1. CaRh2Ge2 [I4/mmm]: PBEsol + Boltzmann transport (remark: the same calculation in r2SCAN missed its lab check) ρ_ph along the a axis at 373 K 22.2 μΩ·cm, electrical resistivity due to phonon scattering at 373 K, current along c 11.3 μΩ·cm, average electrical resistivity over crystal directions at 373 K, phonon scattering only 16.8 μΩ·cm
2. LiIr [P6̄m2]: r2SCAN + Boltzmann transport (remark: this method missed its lab check) ρ_ph along the a axis at 373 K 8.26 μΩ·cm, electrical resistivity due to phonon scattering at 373 K, current along c 2170 μΩ·cm, average electrical resistivity over crystal directions at 373 K, phonon scattering only 12.4 μΩ·cm